Calculations on Sr3Ga3Si2SbO14 (P321) with PBEsol yield a bulk modulus of 106 GPa. Calculations on AuRbK$_{3}$Br$_{2}$Cl (Pm) with PBEsol yield a bulk modulus of 15 GPa. With PBEsol, we obtain for the hafnium niobium cobalt antimonide Hf$_{3}$Nb$_{3}$CoSb$_{2}$ (P$\bar{6}$2m) a bulk modulus of 159 GPa. With HSE06, we obtain for the La-In compound La$_{3}$In$_{5}$ (Cmcm) a bulk modulus of 54 GPa. With PBEsol, we obtain for the Pt-Ni-Cu-Al compound PtNi$_{2}$CuAl$_{2}$ (P4mm) a bulk modulus of 187 GPa. Calculations on the Ni-Au compound NiAu$_{2}$ (I4/mmm) with EAM (force field) yield a bulk modulus of 154 GPa. With r²SCAN, we obtain for the La-Ni-Pt-Ga compound LaNi$_{2}$Pt$_{2}$Ga$_{6}$ (Amm2) a bulk modulus of 134 GPa. With PET-OMat-S (machine-learned potential), we obtain for the Sr-Ni-Ga compound SrNiGa$_{3}$ (I4mm) a bulk modulus of 61 GPa. With PET-OMat-S (machine-learned potential), we obtain for the yttrium iridium boride YIr$_{3}$B$_{2}$ (P6/mmm) a bulk modulus of 246 GPa. Calculations on the Ir-Cu-Pd compound Ir$_{2}$CuPd (F222) with r²SCAN yield a bulk modulus of 274 GPa. Calculations on LaIrAl2 (R3m) with MACE-MPA-0 (machine-learned potential) yield a bulk modulus of 74 GPa. Calculations on Ta6Nb6Pd3Pt (R3) with MACE-MPA-0 (machine-learned potential) yield a bulk modulus of 195 GPa.